Simulation summary

SiH3(NEt2) adsorbed on α-quartz SiO2(0001) with 9.7 geminal silanols per nm² (associative (non-dissociative) adsorption at 0.70 nm⁻²) was studied in r2SCAN+rVV10, where its Bader charge on the adsorbate (net, positive for electron loss) equals 0.10 e and its adsorbate-induced shift of the vacuum level equals -0.57 eV.
Cl(ads) on Si-precovered, Si-terminated C54-TiSi₂(111) (17.6 Si adatoms per nm²) (slab area 1.36 × 10⁻¹⁴ cm² per cell) was studied in rev-vdW-DF2 (remark: the surface itself rearranges; the layer rearranges into a lower form than its reference; the layer has a lower arrangement that the search missed; the search may have missed a lower arrangement of the layer), where its Bader charge on the adsorbate (net) equals -0.74 e, its adsorption-induced work function shift Δφ equals 0.22 eV and its highest harmonic wavenumber of the adsorbate equals 320 cm⁻¹.
Within rev-vdW-DF2, SiH2N(C(CH3)(NCH(CH3)2))(CH(CH3)2) adsorbed on Ni/Si-terminated NiSi(010) (axes b < a < c) is found to have a Bader charge on the adsorbate (net) of -1.05 e, a ΔΦ upon adsorption (1 adsorbate per 1.73 nm²) of -0.81 eV and a highest harmonic wavenumber of the adsorbate of 3028 cm⁻¹.
CHCHCHCHCH on O-precovered Rh(111) (9.9 O/nm²) (slab area 1.01 × 10⁻¹⁴ cm² per cell) was studied in rev-vdW-DF2 (remark: the layer rearranges into a higher form than its reference, and a lower one may exist; the search may have missed a lower arrangement of the layer), where its Bader charge on the adsorbate (net) equals -0.06 e, its adsorption-induced work function shift Δφ equals -1.22 eV and its highest harmonic wavenumber of the adsorbate equals 3096 cm⁻¹.
Within r2SCAN+rVV10, atomic F adsorbed on amorphous Ta2O5 with 4.7 OH per nm² (coverage 0.79 per nm²) (remark: one small patch, and a learned potential made the glass; the surface is metastable, as it has a lower form) is found to have a Bader charge on the adsorbate (net, positive for electron loss) of -0.70 e, an adsorbate-induced shift of the vacuum level of 0.55 eV and an absolute net spin population of the adsorbate from Hirshfeld analysis of 0.00 μB.
Within rev-vdW-DF2, MoCpN adsorbed on Mo(111) is found to have a Bader charge on the adsorbate (net) of -1.08 e, a ΔΦ upon adsorption (1 adsorbate per 1.2 nm²) of -0.36 eV and a highest harmonic wavenumber of the adsorbate of 3154 cm⁻¹.
Within r2SCAN+rVV10, tBuOH adsorbed on Ir(111), with a quarter layer of O in fcc hollows (2×2) (associative (non-dissociative) adsorption at 0.98 nm⁻²) is found to have a Bader charge on the adsorbate (net, positive for electron loss) of 0.13 e and a ΔWF on adsorption of -1.14 eV.
Within rev-vdW-DF2, Si(CH3)(OH) adsorbed on Ru(0001) is found to have a Bader charge on the adsorbate (net) of 0.32 e, a ΔΦ upon adsorption (1 adsorbate per 1.02 nm²) of -0.63 eV and a highest harmonic wavenumber of the adsorbate of 3601 cm⁻¹.
Within rev-vdW-DF2, adsorbed CH₃CH(CH₂)CH₃ on Al-terminated RuAl(100) is found to have a Bader charge on the adsorbate (net) of -0.84 e, a ΔΦ upon adsorption (1 adsorbate per 1.07 nm²) of 0.18 eV and a highest harmonic wavenumber of the adsorbate of 2990 cm⁻¹.
adsorbed SiHBr on Si-terminated TaSi₂(101̄2) was studied in rev-vdW-DF2 (remark: the surface itself rearranges), where its Bader charge on the adsorbate (net) equals -0.41 e, its ΔΦ upon adsorption (1 adsorbate per 1.53 nm²) equals 0.03 eV and its highest harmonic wavenumber of the adsorbate equals 1460 cm⁻¹.
Within r2SCAN+rVV10, OH adsorbed on 4H-SiC(0001) with monolayer H termination of the top Si atoms (associative (non-dissociative) adsorption at 1.02 nm⁻²) (remark: a self-trapped state could be lower; the gap nearly closes, so it's sensitive to the cell and method; at best metastable, as a reacted form is lower in r2SCAN+rVV10) is found to have a Bader charge on the adsorbate (net, positive for electron loss) of -0.85 e, an adsorbate-induced shift of the vacuum level of -0.24 eV and an absolute net spin population of the adsorbate from Hirshfeld analysis of 0.03 μB.
Mo(N(CH3)2)4(NH2) adsorbed on Mo/N-terminated β-Mo2N(001) was studied in rev-vdW-DF2, where its Bader charge on the adsorbate (net) equals -1.07 e, its ΔΦ upon adsorption (1 adsorbate per 1.62 nm²) equals -0.78 eV and its highest harmonic wavenumber of the adsorbate equals 3437 cm⁻¹.
AlCl₃ adsorbed on the fluorinated wurtzite ZnO(101̄0) surface with a surface F density of 11.9 nm⁻² (associative (non-dissociative) adsorption at 0.75 nm⁻²) was studied in r2SCAN+rVV10 (remark: the surface is metastable, as it has a lower form; at best metastable, as a reacted form is lower in r2SCAN+rVV10; a bond of the surface opens), where its Bader charge on the adsorbate (net, positive for electron loss) equals 0.22 e and its adsorbate-induced shift of the vacuum level equals -0.15 eV.
ZnCl₂/hydroxylated bixbyite In₂O₃(111), bridging OH density 3.4 nm⁻² (associative (non-dissociative) adsorption at 0.56 nm⁻²) was studied in r2SCAN+rVV10 (remark: a bond of the surface opens), where its Bader charge on the adsorbate (net, positive for electron loss) equals -0.09 e and its adsorbate-induced shift of the vacuum level equals 0.88 eV.
Within rev-vdW-DF2, SiH₂CH₃ on the Mo/Si-terminated (110) surface of tetragonal MoSi₂ is found to have a Bader charge on the adsorbate (net) of -0.15 e, a ΔΦ upon adsorption (1 adsorbate per 1.25 nm²) of -0.13 eV and a highest harmonic wavenumber of the adsorbate of 3020 cm⁻¹.
trimethyl(pyrrolidino)silane adsorbed on bare Cu(111) (associative (non-dissociative) adsorption at 0.67 nm⁻²) was studied in r2SCAN+rVV10, where its Bader charge on the adsorbate (net, positive for electron loss) equals 0.01 e and its ΔWF on adsorption equals -1.00 eV.
Within rev-vdW-DF2, adsorbed Nb(CH₃)₂Cl on Si-terminated NbSi₂(101̄2) (remark: the surface itself rearranges) is found to have a Bader charge on the adsorbate (net) of -0.11 e, a ΔΦ upon adsorption (1 adsorbate per 1.53 nm²) of -0.14 eV and a highest harmonic wavenumber of the adsorbate of 3018 cm⁻¹.
TaF adsorbed on Al-terminated Al3Ta(110) was studied in rev-vdW-DF2, where its Bader charge on the adsorbate (net) equals -0.79 e, its ΔΦ upon adsorption (1 adsorbate per 1.4 nm²) equals 0.45 eV and its highest harmonic wavenumber of the adsorbate equals 629 cm⁻¹.
tBuOH adsorbed on bare W(110) (associative (non-dissociative) adsorption at 0.88 nm⁻²) was studied in r2SCAN+rVV10, where its Bader charge on the adsorbate (net, positive for electron loss) equals -0.02 e and its ΔWF on adsorption equals -1.19 eV.
BCl₃ adsorbed at the bare (001) face of monoclinic HfO₂ (associative (non-dissociative) adsorption at 0.95 nm⁻²) was studied in r2SCAN+rVV10 (remark: the surface is metastable, as it has a lower form; at best metastable, as a reacted form is lower in r2SCAN+rVV10; a bond of the surface opens), where its Bader charge on the adsorbate (net, positive for electron loss) equals 0.08 e and its adsorbate-induced shift of the vacuum level equals 0.34 eV.
HfCp2Me2 adsorbed on Si(100)-(2×1), with one OH and one H on each dimer, and every OH on the same side of the row (associative (non-dissociative) adsorption at 0.85 nm⁻²) was studied in r2SCAN+rVV10, where its Bader charge on the adsorbate (net, positive for electron loss) equals 0.02 e and its adsorbate-induced shift of the vacuum level equals -0.06 eV.
Within rev-vdW-DF2, PF2 adsorbed on Si-terminated IrSi(011) (axes b < a < c) is found to have a Bader charge on the adsorbate (net) of 0.12 e, a ΔΦ upon adsorption (1 adsorbate per 1.57 nm²) of 0.04 eV and a highest harmonic wavenumber of the adsorbate of 813 cm⁻¹.
Within r2SCAN+rVV10, AlMe3 adsorbed on a free monolayer of WSe2 (associative (non-dissociative) adsorption at 0.66 nm⁻²) is found to have a Bader charge on the adsorbate (net, positive for electron loss) of -0.02 e and an adsorbate-induced shift of the vacuum level of 0.21 eV.
Within rev-vdW-DF2, CoO(EtCp) adsorbed on Co(0001) is found to have a Bader charge on the adsorbate (net) of -0.57 e, a ΔΦ upon adsorption (1 adsorbate per 0.85 nm²) of -1.14 eV and a highest harmonic wavenumber of the adsorbate of 3142 cm⁻¹.